H in Al containing 100 ppm of vacancies at 260 °C; PBE with harmonic transition-state theory and trapping; log10 of the apparent D in m²/s -8.311; log10 of the permeability in mol/(m s Pa^½) -15.22